Simulation summary

Crystal, Symmetry, Functional, ΔH_f [eV/atom]
ZrSc2Ti3Sn3, "Amm2, orthorhombic", hybrid DFT (HSE06), -0.5